Simulation summary

1. elementary step SiClF* → SiCl* + F* over the silicon-terminated (021) facet of C49-phase TiSi2 (axis convention a < c < b): harmonic transition-state theory on r2SCAN+rVV10//rev-vdW-DF2 (remark: the same calculation in rev-vdW-DF2 missed its lab check on barriers) lg(k_fwd/s⁻¹) at 200 °C 2.1, lg(k_fwd/s⁻¹) at 300 °C 3.9, lg(k_fwd/s⁻¹) at 400 °C 5.3, log10 of the reverse rate constant in s⁻¹ at 300 °C, per site at unit coverages 2.3
2. conversion of adsorbed CH2CH and adsorbed oxygen into adsorbed C2H2 and adsorbed OH on Mo(111): harmonic transition-state theory on rev-vdW-DF2 (remark: this method missed its lab check on barriers) 200 °C forward rate constant per site at unit coverages, log10(k/s⁻¹) 3.3, 300 °C forward rate constant per site at unit coverages, log10(k/s⁻¹) 5.0, 400 °C forward rate constant per site at unit coverages, log10(k/s⁻¹) 6.3, log10 of the reverse rate constant in s⁻¹ at 300 °C, per site at unit coverages 2.7